1. C6H5K2NaO7 [P-1], S on O's site, site 2i at 0.41 0.09 0.2: HSE06 (2+/+) thermodynamic transition level above the valence band edge 0.50 eV, (2+/+) thermodynamic transition level below the conduction band edge 5.74 eV, (+/0) thermodynamic transition level above the valence band edge 0.98 eV, (+/0) thermodynamic transition level below the conduction band edge 5.26 eV
2. Gd1.75Y0.25Ti2O7 [Fd-3m], random alloy: r2SCAN atomic volume 11.9 Å³/atom
3. Ge1 O2 [P42/mnm, #136], S interstitial migration, rutile, q = 0: r2SCAN migration energy along [0 0 1] 0.90 eV, upper-bound estimate of the three-dimensional migration energy barrier 1.71 eV
4. Na1 P2 S6 Yb1 (001) surface [P-1, #2], top layer S (out of PS), then S and P: r2SCAN+rVV10 outward shift δz of outer S atoms with respect to mid-slab -0.74 Å
5. alpha-Gd (0001) surface, top layer Gd, then Gd: r2SCAN outward shift δz of outer Gd atoms with respect to mid-slab -0.06 Å
6. Rb2Ni(SeO4)2·6H2O [P21/c], (010) surface, ending in O over OH, from the bulk band edges: HSE06 CBM depth below vacuum 2.10 eV
7. Cu1 Ga1 O3 S1 Sr2 (001) surface [P4/nmm, #129], top layer O, then Sr, from the bulk band edges: r2SCAN CBM depth below vacuum 1.56 eV
8. H1 O8 P2 Rb1 Zn2 [P-1, #2], C(O), Wyckoff 2i, at 0.43 0.7 0.55 in direct coordinates: HSE06 (-/2-) thermodynamic transition level above the valence band edge 4.71 eV, (-/2-) thermodynamic transition level below the conduction band edge 1.25 eV
9. bixbyite Y2O3, Ba(Y), on the 8a site, fractional coordinates 0, 0, 0: r2SCAN with HSE06 band edges (remark: further charges may be stable) (0/-) thermodynamic transition level above the valence band edge 1.14 eV, (0/-) thermodynamic transition level below the conduction band edge 4.51 eV
10. Ag1 Cd1 Cu1 Se4 Si1 [I-4, #82], Al(Si), optimal growth conditions for forming the defect: r2SCAN with HSE06 band edges midgap formation energy 0.37 eV
11. Br4 Ga1 Na1 (100) surface [Pnma, #62], top layer 2 Br, then Na, from the bulk band edges: HSE06 CBM depth below vacuum 2.90 eV
12. Ga2 S1 Si1 [I-42d, #122], V(Ga): r2SCAN with HSE06 band edges (remark: further charges may be stable) emission linewidth at 300 K for hole capture by the -2 charge state 0.36 eV